Compound; Symmetry; System; Theory; Remark; Result
zinc-blende BAs; -; Ni_B, q = +1, without phonon-carrier scattering; r²SCAN + T-matrix and Boltzmann transport; "this method missed its lab check on dopants that give free carriers; rough, as its electronic state depends on the k-points"; "threshold defect concentration (lowering the lattice thermal conductivity at 300 K by 10%) 3.1e+17 cm⁻³; threshold defect concentration (lowering the lattice thermal conductivity at 300 K by 50%) 3.2e+18 cm⁻³"
wurtzite InN; P63mc; interstitial Fe, charge +2, 4 unpaired electrons, no free-carrier scattering, averaged over directions; HSE06 (partly with r²SCAN force constants) + T-matrix and Boltzmann transport; "the same calculation in r2SCAN missed its lab check on dopants that give free carriers; the defect's scattering is probably a little low; leaves out scattering by the defect's spin or reorientation"; "threshold defect concentration (lowering the lattice thermal conductivity at 300 K by 10%) 3.7e+18 cm⁻³; threshold defect concentration (lowering the lattice thermal conductivity at 300 K by 50%) 6e+19 cm⁻³"
c-BN; -; La_B, q = +2, without phonon-carrier scattering; PBEsol (partly with r²SCAN force constants) + T-matrix and Boltzmann transport; "the same calculation in r2SCAN missed its lab check on dopants that give free carriers; the defect's scattering is probably a little low; from a small supercell, whose images affect the defect strongly"; "threshold defect concentration (lowering the lattice thermal conductivity at 300 K by 10%) 1.9e+18 cm⁻³; threshold defect concentration (lowering the lattice thermal conductivity at 300 K by 50%) 3.4e+19 cm⁻³"
β-Si3N4; -; H_N, H at the 2c N site (threefold axis), charge state -2, relaxed off-centre like an interstitial beside a vacancy, free-carrier scattering excluded, isotropic average; PBEsol (partly with r²SCAN force constants) + T-matrix and Boltzmann transport; "the same calculation in r2SCAN missed its lab check on dopants that give free carriers; the defect's scattering is probably a little low; this method makes the pure crystal's conductivity far too high; a defect's relative effect may be much too large; rough, as an atom is too loosely held to be harmonic"; "threshold defect concentration (lowering the lattice thermal conductivity at 300 K by 10%) 7e+18 cm⁻³; threshold defect concentration (lowering the lattice thermal conductivity at 300 K by 50%) 8.9e+19 cm⁻³"
ZnInGaO4; R3m, rhombohedral; vacant O lattice site, ordered cell, site: O (nearest neighbors 1 Ga, 3 Zn), charge state: +2, carrier scattering excluded, directional avg.; r²SCAN + T-matrix and Boltzmann transport; "this method missed its lab check on dopants that give free carriers; the defect's scattering is probably a little low; the real, disordered material conducts heat much less well; a lower structure may have been missed; this charge state may not be the stable one"; threshold defect concentration (lowering the lattice thermal conductivity at 300 K by 50%) 6.1e+20 cm⁻³
tetragonal GeO2; -; Al_i, q = +3, without phonon-carrier scattering, orientational average; PBEsol (partly with r²SCAN force constants) + T-matrix and Boltzmann transport; "the same calculation in r2SCAN missed its lab check on dopants that give free carriers; the defect's scattering is probably a little low"; "threshold defect concentration (lowering the lattice thermal conductivity at 300 K by 10%) 1.3e+19 cm⁻³; threshold defect concentration (lowering the lattice thermal conductivity at 300 K by 50%) 1.9e+20 cm⁻³"
c-In2O3; -; Mn_In, C2 In site, charge state +1, 3 unpaired electrons, phonon scattering by free carriers neglected; HSE06 (partly with r²SCAN force constants) + T-matrix and Boltzmann transport; "the same calculation in r2SCAN missed its lab check on dopants that give free carriers; the defect's scattering is probably a little low; leaves out scattering by the defect's spin or reorientation"; threshold defect concentration (lowering the lattice thermal conductivity at 300 K by 10%) 1.5e+20 cm⁻³